CaLaPdGa (space group Amm2) by DFT-r2SCAN → reflectance dip wavelength 600 nm, reflectance at the dip minimum 52 %
RbAlSi3O8 (space group P-1) by DFT-r2SCAN → energy above the hull (EAH) 0.0 meV per atom, cohesive energy of the solid 6.21 eV atom⁻¹, mass density 2.87 g/cm³ [experimental value: RbAlSi3O8 (Rb-feldspar, C2/m): density = 2.93 g/cm³]
RuRh2Pd (space group R-3m, rhombohedral) by DFT-r2SCAN → reflectance at a wavelength of 450 nm 75 %, reflectance at a wavelength of 550 nm 79 %, reflectance at a wavelength of 633 nm 81 %, reflectance at a wavelength of 650 nm 81 %
Th3AsN3 (space group R-3, rhombohedral) by DFT-r2SCAN → heat of formation -1.82 eV atom⁻¹
LaAsO3 (space group R-3m, rhombohedral) by r2SCAN+rVV10 shifted to the HSE06 gap → RI at 589 nm (polarization ⊥ c) 1.92, real part of the refractive index for E ∥ c at 589 nm 1.86
Mg2Ni3Al9 (space group C2/c) by DFT-r2SCAN → Ni 3d partial density of states at the Fermi level per eV per Ni atom 0.17, Al 3p partial density of states at the Fermi level per eV per Al atom 0.17
Li4Fe3TeO12 (space group P2, monoclinic) by DFT-HSE06 → magnitude of the largest Fe magnetic moment within atomic spheres 3.27 μB, magnitude of the largest O magnetic moment within atomic spheres 0.12 μB
CaNi3ZnC (space group P6/mmm, hexagonal) by DFT-r2SCAN → unscreened Drude ħω_p 2.55 eV, minimum Drude plasma frequency over polarization directions 2.37 eV, lowest bulk plasmon energy 12.52 eV, quasi-static Q_LSPR (−ε_1/ε_2) at 633 nm 0.04, solar absorptivity of the opaque material 46 %, T_vis of a 10 nm film 28 %